DFT results

r²SCAN predicts that Pd2MgYAs2 in #194 has a magnetic moment of 0.00 μB/atom. r2SCAN+rVV10 gives Al2Cd2Sr in #139 a magnetic moment of 0.00 μB/atom. r²SCAN gives AlZnCl4 in #147 a magnetic moment of 0.00 μB/atom. r2SCAN+rVV10 predicts that ThLi2Br6 in #162 has a magnetic moment of 0.00 μB/atom. r²SCAN predicts that Ga4AuPt in #123 has a magnetic moment of 0.00 μB/atom. HSE predicts that cubic silicon nitride has a magnetic moment of 0.00 μB/atom. HSE predicts that AgLi5As2 in #166 has a magnetic moment of 0.00 μB/atom. r2SCAN+D4 gives NbZnCl7 in #1 a magnetic moment of 0.00 μB/atom. HSE predicts that xenotime-type lutetium phosphate has a magnetic moment of 0.00 μB/atom. r2SCAN+rVV10 predicts that Be2NaAs2 in #62 has a magnetic moment of 0.00 μB/atom. r²SCAN gives A-type yttrium oxide in #164 a magnetic moment of 0.00 μB/atom. r²SCAN predicts that MoVSi4 in #123 has a magnetic moment of 0.00 μB/atom. r²SCAN predicts that Nd3Te4 in I-43d (remark: 4f moments left out) has a magnetic moment of 0.00 μB/atom. r2SCAN+rVV10 predicts that ordered Ga0.75Al0.25 in #8 has a magnetic moment of 0.00 μB/atom. GGA-PBEsol predicts that DyCaS2 in #227 (remark: 4f moments left out) has a magnetic moment of 0.00 μB/atom. r²SCAN predicts that Li5NCl2 in #166 has a magnetic moment of 0.00 μB/atom. r²SCAN predicts that NiAs-type aluminum phosphide has a magnetic moment of 0.00 μB/atom. r²SCAN predicts that HgCaLi12 in #226 has a magnetic moment of 0.00 μB/atom. r²SCAN predicts that SrNbO2N (strontium niobium oxynitride) in #108 has a magnetic moment of 0.00 μB/atom. r²SCAN gives CdAg4Ti3Li2 in #123 a magnetic moment of 0.00 μB/atom. r²SCAN predicts that monoclinic yttrium niobate has a magnetic moment of 0.00 μB/atom. r2SCAN+rVV10 predicts that NbOBr3 (niobium oxytribromide) in #5 has a magnetic moment of 0.00 μB/atom. r²SCAN predicts that Rb2InCrI6 in P-1 has a magnetic moment of 0.00 μB/atom. r²SCAN predicts that Sn3Na13Te2 in #139 has a magnetic moment of 0.00 μB/atom. r2SCAN+rVV10 gives Rh4YSi2 in #136 a magnetic moment of 0.00 μB/atom. r²SCAN gives LiMg2Ni2Sb2 in P-4m2 a magnetic moment of 0.00 μB/atom. r²SCAN gives Ti2LaKO6 in #146 a magnetic moment of 0.00 μB/atom. r²SCAN predicts that ordered SrMgSb1.5As0.5 in #99 has a magnetic moment of 0.00 μB/atom. r²SCAN predicts that AlZrPt2 in #194 has a magnetic moment of 0.00 μB/atom. r²SCAN predicts that Cu2LaLiP2 in #164 has a magnetic moment of 0.00 μB/atom. r2SCAN+rVV10 gives TiTl4S4 in #2 a magnetic moment of 0.00 μB/atom. r2SCAN+rVV10 predicts that Ru2Y2I in #194 (remark: the magnetic order is undecided) has a magnetic moment of 0.19 μB/atom.